Computed values

| Crystal | Symmetry | Case | Method | Remark | E_form [eV] |
|---|---|---|---|---|---|
| SnCu4Sr2Ge3 | P-4m2 | v_{Sr}^{×}, 30-atom supercell, elemental reference states | OFR2 | doubtful: it includes the strain energy of another functional's geometry | 3.8 |
| WNbS3Se | P3m1 | v_{Se}^{×} (site 1 of 2), 48-atom supercell, elemental reference states | PET-OMat-S (machine-learned potential) | doubtful: it includes the strain energy of another functional's geometry | 3.0 |
| RbPdCuF5 | Imma | neutral Pd vacancy, 32-atom cell, from the pure elements | r2SCAN | doubtful | 1.6 |
| PdHfSi | Pnma | Al_{i}^{×}, 24-atom supercell, elemental reference states | HSE06 | doubtful: it includes the strain energy of another functional's geometry | 5.2 |
| Cu3MoTe4 | P-43m | v_{Te}^{×}, 32-atom supercell, elemental reference states | r2SCAN+SOC | doubtful: it includes the strain energy of another functional's geometry | 3.0 |
| ZrTeS4 | - | Te_{Zr}^{×} in a sheet, 36-atom supercell, elemental reference states | r2SCAN | - | 5.7 |
| In7AlSb8 | Amm2 | neutral Al-on-In antisite (site 2 of 4), 32-atom cell, from the pure elements | SevenNet-0 (machine-learned potential) | - | -0.1 |
| Al4GaN5 | Cm | N_{Al}^{×} (site 1 of 4), 50-atom supercell, elemental reference states | HSE06 | - | 10.7 |
| Pd3Zn2O8 | C2/m | neutral Pd interstitial, 26-atom cell, from the pure elements | r2SCAN+rVV10 | - | 2.3 |
| Ta3HfC2As2 | P3m1 | v_{C}^{×} (next to 6 Ta), 32-atom supercell, elemental reference states | r2SCAN+SOC | - | 2.1 |
| Ti2ZnSb3 | P-4m2 | neutral Sb vacancy (5-fold site), 24-atom cell, from the pure elements | MACE-MPA-0 (machine-learned potential) | - | 2.6 |
| Cd8SSeTe6 | R3m | S_{Te}^{×} (site 4 of 6), 48-atom supercell, elemental reference states | mBEEF | doubtful: it includes the strain energy of another functional's geometry | -0.3 |
| Nb2Ta3HfN6 | P3m1 | N_{i}^{×}, 48-atom supercell, elemental reference states | PBEsol | - | 4.0 |
| Zr2CN | P3m1 | v_{C}^{×} (site 3 of 3), 36-atom supercell, elemental reference states | MACE-MPA-0 (machine-learned potential) | - | 1.5 |
| Sn2ZrHfS8 | C2/m | v_{S}^{×} (next to 2 Sn and 1 Zr), 24-atom supercell, elemental reference states | HSE06 | doubtful: it includes the strain energy of another functional's geometry | 1.8 |
| digallium tetraiodide | C2 | v_{I}^{×} (site 2 of 2), iodine-rich, 48 atoms/cell | BEEF-vdW | doubtful: it includes the strain energy of another functional's geometry | 2.0 |
| Zn4Cu2AuNi | R-3m | v_{Au}^{×}, 32-atom supercell, elemental reference states | r2SCAN | - | 0.7 |
| MoPd12Sn3 | P4/mmm | neutral Sn vacancy (site 1 of 2), 32-atom cell, from the pure elements | SevenNet-0 (machine-learned potential) | - | 2.9 |
| PbIn2F4 | - | v_{Pb}^{×} in a sheet, 28-atom supercell, elemental reference states | PBEsol | doubtful | 3.0 |
| Hf5C3Sn2 | P-1 | v_{C}^{×} (site 1 of 2), 30-atom supercell, elemental reference states | HSE06 | doubtful: it includes the strain energy of another functional's geometry | 3.4 |
| Rh5Ir3 | Pmm2 | v_{Rh}^{×} (site 2 of 4), rhodium-rich, 32 atoms/cell | HSE06 | doubtful: it includes the strain energy of another functional's geometry | 2.1 |
| BiSnRb | P6_3mc | O_{i}^{×}, 24-atom supercell, elemental reference states | LDA | doubtful: it includes the strain energy of another functional's geometry | -2.9 |
| Ga2Au8Mg | P-1 | Mg_{Ga}^{×}, 33-atom supercell, elemental reference states | PBEsol | - | -1.0 |
| ScTi3 | Pmmn | neutral Sc-on-Ti antisite (site 1 of 2), 32-atom cell, Ti-rich | r2SCAN | - | 0.0 |
| NbHfPb2O6 | I4mm | v_{O}^{×} (site 3 of 3), 30-atom supercell, elemental reference states | LDA | doubtful: it includes the strain energy of another functional's geometry | 5.7 |
| filled skutterudite Os4BaSb12 | - | Xe_{i}^{×}, 34-atom supercell, elemental reference states | BEEF-vdW | doubtful: it includes the strain energy of another functional's geometry | 8.0 |
| WRu3Ge4 | R3 | neutral Ge-on-Ru antisite, 32-atom cell, from the pure elements | PBEsol | - | 1.9 |
| ScCoSn4 | Fmmm | neutral Sc-on-Sn antisite (site 2 of 2), 24-atom cell, from the pure elements | vdW-DF2 | doubtful: it includes the strain energy of another functional's geometry | -1.2 |
| Ni2TiSi6 | P-3m1 | v_{Ni}^{×}, 36-atom supercell, elemental reference states | OFR2 | doubtful: it includes the strain energy of another functional's geometry | 2.3 |
| Sc6GeSe2S3 | C2/m | v_{Se}^{×}, 36-atom supercell, elemental reference states | MACE-MPA-0 (machine-learned potential) | - | 3.6 |
| CuNa2CsO2 | I4/mmm | v_{Cu}^{×}, 30-atom supercell, elemental reference states | MACE-MPA-0+D3(BJ) (machine-learned potential) | - | 1.1 |
| AlIn7P8 | Fmm2 | v_{In}^{×} (site 3 of 3), 32-atom supercell, elemental reference states | PET-OMat-S+D3(BJ) (machine-learned potential) | - | 4.2 |